First-principles data

When an N vacancy near the interface of SiO2 on the polar faces of GaN (1.3 Å into the GaN from interface 1, the Ga face, (0001), of GaN against SiO2) is calculated with r2SCAN meta-GGA (remark: one site in one model; one charge is only metastable; the defect moves or rebonds away from this site; includes a wider rearrangement of the stack; the same calculation in HSE06 missed its lab check), the ε(0/-1) − E_VBM, GaN is 2.47 eV, the ε(-1/-2) − E_VBM, GaN is 3.70 eV and the ε(-1/-3) − E_VBM, GaN is 3.63 eV. We ran HSE06 hybrid DFT on interstitial H at the interfaces of Si3N4 on both polar surfaces of GaN (2.5 Å into the amorphous Si3N4 from interface 2, the N face, (000-1), of GaN against Si3N4, bonded to 1 N at charge +1, bonded to 1 Si at charge -1) (remark: one site in one model; one charge is only metastable; the H stays a proton, with its electrons on the stack's own atoms; this method missed its lab check) and found that its ε(+1/0) − E_VBM, GaN is 4.11 eV, its E_CBM(GaN) − ε(+1/0) is -0.90 eV, its thermodynamic transition level ε(+1/0) relative to the valence band maximum of amorphous Si3N4 is 3.76 eV and its EC − Et (+1/0, a-Si3N4) is 0.69 eV. We ran HISS on a near-interface H interstitial at coherently strained Al0.25Ga0.75N on GaN(0001) (0.1 Å into the Al0.25Ga0.75N from interface 2, the N face, (000-1), of GaN against Al0.25Ga0.75N, bonded to 1 Ga + 1 N at charge +1, bonded to 1 Al + 2 Ga at charge -1) (remark: one site in one model; one charge is only metastable; its depth differs with its charge; the same calculation in HSE06 missed its lab check) and found that its ε(+1/0) − E_VBM, GaN is 4.17 eV. When a Ga vacancy near the interface of Al2O3 on GaN(0001) (6.1 Å into the GaN from interface 1, the Ga face, (0001), of GaN against Al2O3, at a site bonded to 4 N) is calculated with r2SCAN meta-GGA (remark: one site in one model; a metastable level in HSE06; the defect moves or rebonds away from this site; not converged with the cell's size; a broken-symmetry spin state; the same calculation in HSE06 missed its lab check), the ε(+2/+1) − E_VBM, GaN is 0.30 eV. When a threefold-coordinated N with a dangling bond (bonded to three Ga) near the Al2SiO5/GaN(0001) interface (1.2 Å into the GaN from interface 2, the N face, (000-1), of GaN against Al2SiO5) is calculated with HISS (remark: one site in one model; the same calculation in HSE06 failed its lab check on Si and SiC), the ε(+1/0) − E_VBM, GaN is 1.37 eV and the ε(0/-1) − E_VBM, GaN is 2.09 eV.